formula	symmetry	method	remark	result
BaTi4O9	Pmmn	DFT-r2SCAN	-	minimal coincident interface area (MCIA) with 4H-SiC(0001) at 2% tolerance 246 Å²; misfit strain for the best simple match to 4H-SiC(0001) 18.7 %
face-centered cubic Au(100) on top of tetragonal AcOBr(001)	-	r2SCAN+rVV10	this method failed a lab check: work of separation	W_sep 0.451 J m⁻²
orthorhombic Ni₂Si(001) on top of B1 MgO(100)	-	r2SCAN+rVV10	-	shortest interatomic distance across the interface 2.02 Å; interface dipole 1.77 eV
cubic YH₂(110) on top of chalcopyrite AgInTe₂(110)	-	r2SCAN+rVV10	this method failed a lab check: work of separation	W_sep 1.11 J m⁻²
tetragonal TiAl(001)/tetragonal Ba₂ZrO₄(001)	-	r2SCAN+rVV10 with HSE06 band edges	this method failed a lab check: a barrier's change between two metals on one substrate	n-type Schottky barrier 0.162 eV; p-type Schottky barrier 4.45 eV
P213 RuSi(100) on Fm-3m NaH(100)	-	r2SCAN+rVV10	-	W_sep 1.47 J m⁻²; shortest interatomic distance across the interface 1.74 Å; interface dipole 2.14 eV
Fm-3m Au(110) on F-43m TiPtGe(110)	-	r2SCAN+rVV10 with HSE06 band edges	this method failed a lab check: a barrier's change between two metals on one substrate	n-type Schottky barrier 1.10 eV; p-type Schottky barrier 0.405 eV
cubic Mg₂Sn(111) on top of cubic Rb₂PbCl₆(111)	-	r2SCAN+rVV10	-	W_sep 1.80 J m⁻²; shortest interatomic distance across the interface 2.31 Å; interface dipole -2.19 eV
InOBr/WS₂ bilayer	-	r2SCAN+rVV10 with HSE06 band edges	-	barrier height for electrons going from WS₂ to InOBr -0.467 eV
Fd-3m ZrMo2(111) on Fd-3m LaRh2(111)	-	r2SCAN+rVV10	-	W_sep 4.73 J m⁻²; shortest interatomic distance across the interface 2.67 Å; work function of ZrMo₂ minus that of LaRh₂ -0.0771 eV
Ag(001)–wolframite-structured ZnWO₄(010) interface	-	r2SCAN+rVV10 with HSE06 band edges	-	n-type Schottky barrier 0.493 eV
I-43m Li3NbO4(110) on R-3m NaErS2(10-14)	-	r2SCAN+rVV10	-	W_sep 0.780 J m⁻²; shortest interatomic distance across the interface 2.26 Å; interface dipole -0.833 eV
HgₓMg₁₋ₓTe (x = 0.5)/CdTe interface, pseudomorphic on CdS₀.₁₈₇₅Te₀.₈₁₂₅(001)	-	HSE06+SOC	-	barrier height for electrons going from Hg₀.₅Mg₀.₅Te to CdTe 0.157 eV; barrier height for holes going from Hg₀.₅Mg₀.₅Te to CdTe -0.0857 eV; calculated bandgap of Hg₀.₅Mg₀.₅Te 1.18 eV; calculated bandgap of CdTe 1.25 eV
rhombohedral BaGeF₆(101̄0) on top of sillenite-type Bi₁₂GeO₂₀(100)	-	r2SCAN+rVV10	-	W_sep 0.423 J m⁻²; shortest interatomic distance across the interface 2.63 Å; interface dipole 0.200 eV
In₂AsP(001) covered by Mg	-	DFT-r2SCAN	-	γ_int -0.503 J m⁻²
hexagonal MoS₂(0001) on top of cubic CaSe(100)	-	r2SCAN+rVV10	-	W_sep 0.342 J m⁻²; shortest interatomic distance across the interface 3.35 Å; interface dipole 0.228 eV